Computed values

compound & space group & case & theory & result \\
\hline
FeCo$_3$PdNi$_3$ & P$\bar{4}$m2 & ε_[001] = -1.2%, uniaxial & PBEsol & electronic density of states near the Fermi level (within about 0.2 eV) 1.117 states/eV per atom; spin polarization P close to the Fermi level -69.09 %; highest spin magnetic moment among all atomic sites 2.576 μB \\
TiC & Fm-3m & on the lattice of HfC & PBE & electronic density of states near the Fermi level (within about 0.2 eV) 0.177 states/eV per atom; average band velocity magnitude at E$_F$ 5.295 10⁵ m/s \\